[r2SCAN] monoclinic PdRhZr (space group Cm): nearest-neighbour Zr–Rh distance = 2.71 Å, nearest-neighbour Zr–Pd distance = 2.73 Å, nearest-neighbour Pd–Pd distance = 2.79 Å